{"formula": "SbTaS2Se2", "sg": "P-6m2", "xc": "PBE", "density of states N(E) averaged over approximately E_F ± 0.4 eV [states/eV per atom]": 0.548}
{"formula": "NbMoN2", "sg": "Pmm2", "case": "C-for-N substitution (next to 2 Mo and 4 Nb), 25% C doping", "xc": "PW91", "density of states N(E) averaged over approximately E_F ± 0.4 eV [states/eV per atom]": 0.254}
{"formula": "MgZnO2(110) surface", "sg": "P4/mmm", "case": "8.5-Å-thick slab", "xc": "PBEsol+D3(BJ)", "VBM depth below vacuum [eV]": 4.4}
{"formula": "InGaAl2O6", "sg": "R3", "case": "neutral Ga vacancy, 40-atom cell", "xc": "PBEsol", "average displacement of first-nearest-neighbor atoms away from the defect site [angstrom]": 0.157, "maximum host-atom displacement [angstrom]": 0.186}